compound, space group, case, functional, result
KMoO2, No. 166, temperature: 300, Boltzmann equation in r2SCAN+U, "mode-averaged phonon linewidth normalized by frequency at 300 K in r2SCAN with a Hubbard U correction 1.3 %; coherence fraction κC/κL at 300 K (r2SCAN+U, BTE) 1.40 %"
O4WZr, No. 166, temperature: 300, Boltzmann equation in r2SCAN+U, "mode-averaged phonon linewidth normalized by frequency at 300 K in r2SCAN with a Hubbard U correction 2.3 %; coherence fraction κC/κL at 300 K (r2SCAN+U, BTE) 4.38 %"
LaMoO3, No. 62, temperature: 300, Boltzmann equation in r2SCAN+U, "mode-averaged phonon linewidth normalized by frequency at 300 K in r2SCAN with a Hubbard U correction 2.2 %; coherence fraction κC/κL at 300 K (r2SCAN+U, BTE) 7.00 %"
FOV, No. 62, temperature: 300, Boltzmann equation in r2SCAN+U, "mode-averaged phonon linewidth normalized by frequency at 300 K in r2SCAN with a Hubbard U correction 1.0 %; coherence fraction κC/κL at 300 K (r2SCAN+U, BTE) 1.56 %"
Cu3O9W2, No. 62, temperature: 300, Boltzmann equation in r2SCAN+U, mode-averaged phonon linewidth normalized by frequency at 300 K in r2SCAN with a Hubbard U correction 15.3 %
Na2Ni5O10, C2/m, temperature: 300, Boltzmann equation in r2SCAN+U, "mode-averaged phonon linewidth normalized by frequency at 300 K in r2SCAN with a Hubbard U correction 1.6 %; coherence fraction κC/κL at 300 K (r2SCAN+U, BTE) 8.20 %"
AgCu4Ta3O12, P-1, temperature: 300, Boltzmann equation in r2SCAN+U, "mode-averaged phonon linewidth normalized by frequency at 300 K in r2SCAN with a Hubbard U correction 2.3 %; coherence fraction κC/κL at 300 K (r2SCAN+U, BTE) 24.13 %"
Ca2CuO6Te, No. 2, temperature: 300, Boltzmann equation in r2SCAN+U, "mode-averaged phonon linewidth normalized by frequency at 300 K in r2SCAN with a Hubbard U correction 2.5 %; coherence fraction κC/κL at 300 K (r2SCAN+U, BTE) 14.75 %"